- CaIn3Bi2 [C2/c]: r2SCAN+rVV10 C_abs/V of a small sphere in water (400–700 nm) 11 μm²/μm³, C_abs/V of a small sphere in water (700–1350 nm) 2.4 μm²/μm³
- Al4Au3PdCa2 [P-4m2]: r2SCAN C_abs/V of a small sphere in water (400–700 nm) 26 μm²/μm³, C_abs/V of a small sphere in water (700–1350 nm) 3.7 μm²/μm³
- naldrettite (Pd2Sb): r2SCAN C_abs/V of a small sphere in water (400–700 nm) 19 μm²/μm³, C_abs/V of a small sphere in water (700–1350 nm) 4.3 μm²/μm³
- Ru2Si [C2/m]: r2SCAN C_abs/V of a small sphere in water (400–700 nm) 8.0 μm²/μm³, C_abs/V of a small sphere in water (700–1350 nm) 3.3 μm²/μm³
- Bi2InZr4 [I-42d]: r2SCAN C_abs/V of a small sphere in water (400–700 nm) 15 μm²/μm³, C_abs/V of a small sphere in water (700–1350 nm) 5.9 μm²/μm³
- Ga2ZnMg4 [R-3m]: r2SCAN C_abs/V of a small sphere in water (400–700 nm) 8.1 μm²/μm³, C_abs/V of a small sphere in water (700–1350 nm) 3.9 μm²/μm³
- AlGaCuHf [Pmmm]: r2SCAN C_abs/V of a small sphere in water (400–700 nm) 13 μm²/μm³, C_abs/V of a small sphere in water (700–1350 nm) 6.8 μm²/μm³
- Ca3Pd4In4 [Immm]: r2SCAN C_abs/V of a small sphere in water (400–700 nm) 26 μm²/μm³, C_abs/V of a small sphere in water (700–1350 nm) 4.7 μm²/μm³
- Sc2Ac2Ge2C [I4/mmm]: r2SCAN C_abs/V of a small sphere in water (400–700 nm) 17 μm²/μm³, C_abs/V of a small sphere in water (700–1350 nm) 4.4 μm²/μm³
- CuIr2Ti [P4/mmm]: r2SCAN C_abs/V of a small sphere in water (400–700 nm) 6.7 μm²/μm³, C_abs/V of a small sphere in water (700–1350 nm) 3.1 μm²/μm³
- BiNb3Ti4 [P4/mmm]: r2SCAN C_abs/V of a small sphere in water (400–700 nm) 13 μm²/μm³, C_abs/V of a small sphere in water (700–1350 nm) 4.0 μm²/μm³
- Zn6Au2Cu3 [Imm2]: r2SCAN C_abs/V of a small sphere in water (400–700 nm) 18 μm²/μm³, C_abs/V of a small sphere in water (700–1350 nm) 3.0 μm²/μm³